DFT results

Task: estimate the r2SCAN result for SrCa3S4 in P4/mmm.
Answer: bulk modulus K 58 GPa

Q: What does r2SCAN+rVV10 give for CeHICl in P-3m1?
A: The average Bader volume per Ce atom is 19.6 Å^3, the average Bader volume per H atom is 8.4 Å^3, the average Bader volume per I atom is 42.3 Å^3 and the average Bader volume per Cl atom is 31.0 Å^3.

Q: What does r2SCAN give for Cs4Pa3UO12 in Im-3m?
A: The theoretical band gap with SOC is 1.40 eV.

Q: What does r2SCAN+SOC give for ordered ZrSe1.5S0.5 in Pmn21?
A: The hole-band spin splitting is 0.00 meV, the linear spin-splitting coefficient for holes is 0.10 eV Å and the spin splitting of the conduction band is 0.00 meV.

Q: What does r2SCAN give for ordered Mg0.5Zn0.5Au7 in P4/mmm?
A: The formation energy per atom is -0.13 eV atom⁻¹.

Q: What does r2SCAN give for Ga12ZrSc3 in P4/mmm?
A: The real part of the dielectric function at 633 nm is -4.9 and the imaginary part of the dielectric function at 633 nm is 33.

Task: estimate the r2SCAN result for InAu3Ag4Ba2 in P-4m2.
Answer: width of the photon-energy range with hyperbolic dispersion 0.00 eV and mean interband ε″ (800–2500 nm) 41

Task: estimate the r2SCAN result for Sr2ScRh4Sn3 in P-4m2.
Answer: average Bader volume per Sr atom 18.9 Å^3, average Bader volume per Sc atom 12.3 Å^3, average Bader volume per Rh atom 25.2 Å^3 and average Bader volume per Sn atom 23.4 Å^3

Q: What does r2SCAN+U give for NiYF6 in P-1?
A: The 11 component of the elastic stiffness tensor in Voigt notation is 41.1 GPa, the 12 component of the elastic stiffness tensor in Voigt notation is -5.7 GPa, the 13 component of the elastic stiffness tensor in Voigt notation is 22.5 GPa, the 22 component of the elastic stiffness tensor in Voigt notation is 45.1 GPa, the 23 component of the elastic stiffness tensor in Voigt notation is 23.1 GPa and the 33 component of the elastic stiffness tensor in Voigt notation is 77.4 GPa.

Task: estimate the r2SCAN result for Zn2Zr13 in P-1.
Answer: atomic volume 22.1 Å^3/atom

Q: What does r2SCAN give for Zr2CuAcN4 in Cmcm?
A: The formation energy per atom is -1.42 eV atom⁻¹.

Q: What does r2SCAN give for PtRu2Mg3Y2Gd in Amm2?
A: The plasma frequency is 2.39 eV, the rms band velocity at the Fermi level is 4.01 ×10⁵ m/s, the ρ_0 × λ is 39.3 ×10⁻¹⁶ Ω m², the lowest plasma frequency ω_p is 1.57 eV, the maximum plasma frequency is 3.38 eV and the best-axis ρλ is 21.9 ×10⁻¹⁶ Ω m².

Task: estimate the r2SCAN result for RuMoP in Pnma.
Answer: plasma frequency 2.16 eV, rms band velocity at the Fermi level 2.48 ×10⁵ m/s, ρ_0 × λ 29.0 ×10⁻¹⁶ Ω m², lowest plasma frequency ω_p 1.93 eV, maximum plasma frequency 2.38 eV and best-axis ρλ 21.4 ×10⁻¹⁶ Ω m²

Q: What does r2SCAN give for Zn6CuY in R-3m?
A: The plasma frequency is 5.41 eV, the rms band velocity at the Fermi level is 7.83 ×10⁵ m/s, the ρ_0 × λ is 14.0 ×10⁻¹⁶ Ω m², the lowest plasma frequency ω_p is 3.69 eV, the maximum plasma frequency is 6.09 eV and the best-axis ρλ is 11.6 ×10⁻¹⁶ Ω m².

Q: What does r2SCAN+rVV10 give for MgLiBr3 in C2/m?
A: The ΔE(VB1–VB2) is 0.00 eV.

Task: estimate the r2SCAN result for Ag2Ru2La7 in Imm2.
Answer: formation energy per atom -0.22 eV atom⁻¹